We ran HSE06 on the Ti<sub>2</sub>MoCu (110) surface (P4/mmm) (film 4.5 angstroms in thickness) and found that its calculated band-gap energy is 0.00 eV.

When TiTaB<sub>3</sub> (Cmcm) is calculated with HSE06, the calculated band-gap energy is 0.00 eV.

When MgCu<sub>2</sub>SiSe<sub>3</sub>Te (Cm) is calculated with PBEsol+D3, the calculated band-gap energy is 0.57 eV.

We ran HSE06 on In<sub>5</sub>GaP<sub>4</sub>As<sub>2</sub> (Cm) and found that its calculated band-gap energy is 1.13 eV.

We ran r2SCAN+rVV10 on MnPd<sub>10</sub> (C2/m) and found that its calculated band-gap energy is 0.00 eV.

We ran HSEsol on the ordered In<sub>0.5</sub>Al<sub>1.5</sub>NP (11-20) surface (P3m1) (film 5.3 angstroms in thickness) and found that its calculated band-gap energy is 1.66 eV.

When Pt<sub>5</sub>PdCo<sub>5</sub>Ni (Cm) is calculated with PBEsol, the calculated band-gap energy is 0.00 eV.

When a (010) film of CaInBr3 (about 14 Å thick, with Li for the outermost In) is calculated with HISS+SOC, the calculated band-gap energy is 4.18 eV.

We ran r2SCAN+rVV10 on the MnPt<sub>2</sub>Zn<sub>8</sub> (001) surface (Immm) (film 10.5 angstroms in thickness) (remark: not the ground state) and found that its calculated band-gap energy is 0.00 eV.

We ran rev-vdW-DF2 on a nanosheet of TiVSnS<sub>6</sub> (R3) (1 ML) and found that its calculated band-gap energy is 0.00 eV.

We ran HISS on the InBiS<sub>2</sub> (010) surface (C2/m) (film 5.6 angstroms in thickness) and found that its calculated band-gap energy is 1.34 eV.

When the (010) surface of KAuSe (Cmcm) (12.2 Å film) is calculated with HSE06, the calculated band-gap energy is 2.77 eV.

We ran HSE12s on the Hf<sub>2</sub>InC (11-20) surface (R3m) (film 9.8 angstroms in thickness) and found that its calculated band-gap energy is 0.00 eV. Measurements on bulk Hf2InC (211 MAX phase, P63/mmc) find a band gap of 0 eV (a metal, no gap).

We ran HSE06 on the FeCo<sub>3</sub>Ga<sub>2</sub> (101) surface (P4/mmm) (film 10.8 angstroms in thickness) and found that its calculated band-gap energy is 0.00 eV.

We ran HSE06 on a nanosheet of Sn<sub>2</sub>Te<sub>2</sub>Se (R-3m) (2 monolayers) and found that its calculated band-gap energy is 0.00 eV.

We ran HSE12s on the (100) surface of ScZr2Ni2 (P4/mbm) (7.3 Å film) and found that its calculated band-gap energy is 0.00 eV.

We ran MS-B86bl on the (100) surface of Mg4PdAl (I422) (10.1 Å film) and found that its calculated band-gap energy is 0.00 eV.

We ran PBEsol on SnTe2 (P-3m1) and found that its calculated band-gap energy is 0.00 eV.

We ran r2SCAN+rVV10 on the (110) surface of Ti2NbIn (Fm-3m) (9.2 Å film) and found that its calculated band-gap energy is 0.00 eV.

When the α-AgVO<sub>3</sub> (001) surface (C2/c) (film 7.9 angstroms in thickness) is calculated with HISS, the calculated band-gap energy is 3.74 eV.

When the (101) surface of ZrCo2Ni4 (I4/mmm) (3.7 Å film) is calculated with HISS, the calculated band-gap energy is 0.00 eV.

We ran HSE06 on the (100) surface of Ag4In5 (C2/m) (15.0 Å film) and found that its calculated band-gap energy is 0.00 eV.

We ran HSE06 on Sc<sub>2</sub>AuAg<sub>3</sub> (P4mm) and found that its calculated band-gap energy is 0.00 eV.

When Sc<sub>3</sub>Pt<sub>2</sub>Ga<sub>3</sub> (P-62m) is calculated with HSE06, the calculated band-gap energy is 0.00 eV.

We ran HSE06 on Zr<sub>2</sub>CoGe (Pmc2<sub>1</sub>) and found that its calculated band-gap energy is 0.00 eV.

We ran WC on a (10-10) surface slab of MgCd<sub>3</sub>Zn<sub>2</sub>S<sub>6</sub> (thickness ≈ 12 Å, indexed as {11-20} in the underlying hexagonal cell) and found that its calculated band-gap energy is 2.07 eV.

When a (11-20) surface slab of Ag<sub>3</sub>Al (t ≈ 9 Å, outermost Ag atoms replaced with Au) is calculated with LDA, the calculated band-gap energy is 0.00 eV.

We ran HISS on the (110) surface of V3WCr (C2/m) (8.7 Å film) and found that its calculated band-gap energy is 0.00 eV.

When the Pd<sub>2</sub>NiSb<sub>6</sub> (11-20) surface (P-31m) (film 13.2 angstroms in thickness) is calculated with HSE06, the calculated band-gap energy is 0.00 eV.

When In2S5 (C2/m) is calculated with HSE06+D3, the calculated band-gap energy is 1.93 eV.

When the (010) surface of VWMo2Si8 (Cmm2) (7.8 Å film) is calculated with HSE06, the calculated band-gap energy is 0.00 eV.

We ran HSE06 on the Ti<sub>3</sub>VC<sub>2</sub>N<sub>2</sub> (010) surface (Cm) (film 4.5 angstroms in thickness) and found that its calculated band-gap energy is 0.00 eV.